Crystal & Symmetry & System & Theory & Result \\
\hline
Ga$_3$AlSb$_4$ & I-42m, no. 121 & - & r2SCAN+rVV10 & atomic volume 28.6 Å^3/atom \\
Hg$_2$Si$_3$O$_8$ & P2$_1$/c, no. 14 & - & r²SCAN & mass density 5.01 g/cm3; energy relative to the most stable decomposition products 41 meV atom⁻¹; E$_{coh}$ per atom 5.07 eV atom⁻¹ \\
LiCuMn$_5$Te$_8$ & P-42m, no. 111 & wavelength: 633, thickness: 10 & r²SCAN & CIELAB a* -6; b* component in CIE L*a*b* color space -17; chroma √(a*² + b*²) 18; solar absorptance α$_s$ (flat surface) 62 %; T$_{vis}$ (daylight, 10 nm thick film) 84 %; width of the hyperbolic energy window 0.00 eV \\
LaYZnGaGeAsO$_2$ & R3m, no. 160 & - & r²SCAN & mass density 6.02 g/cm3; energy relative to the most stable decomposition products 79 meV atom⁻¹; E$_{coh}$ per atom 4.99 eV atom⁻¹ \\
LiAlW$_2$Si$_3$N$_8$ & P2$_1$/m, no. 11 & - & r²SCAN & modulus of rigidity 91 GPa; tensile modulus 218 GPa \\
Y$_3$CN & Imm2, no. 44 & - & r²SCAN & mass density 5.05 g/cm3; energy relative to the most stable decomposition products 60 meV atom⁻¹; E$_{coh}$ per atom 5.93 eV atom⁻¹; density of states at the Fermi energy 0.34 per eV per atom \\
Rb2Te2 & P-62m & - & r2SCAN+rVV10 & mass density 3.79 g/cm3; energy relative to the most stable decomposition products 31 meV atom⁻¹; E$_{coh}$ per atom 2.67 eV atom⁻¹ \\
AlSbO$_4$ & P-42$_1$m, no. 113 & gap: G0W0, wavelength: 589, thickness: 500 & r2SCAN with independent particles and G0W0's gap, at 589 nm & refractive index n at 589 nm (below the direct band gap) 1.86; birefringence at 589 nm (if below the direct band gap) 0.077 \\
Mg$_2$Zr$_2$N$_3$ & R-3m, no. 166 & - & r2SCAN+rVV10 & atomic volume 13.2 Å^3/atom \\
Fe$_2$Ni$_3$Pt$_3$ & Im-3m, no. 229 & - & r²SCAN & ΔH$_f$ -0.24 eV atom⁻¹ \\
PtSbSe & P2$_1$3, no. 198 & - & LDA & mass density 10.57 g/cm3; energy relative to the most stable decomposition products 10 meV atom⁻¹; density of states at the Fermi energy 0.40 per eV per atom \\
CdFe$_2$F$_6$ & P4$_2$/mnm, no. 136 & - & r2SCAN+U & ΔH$_f$ -2.50 eV atom⁻¹ \\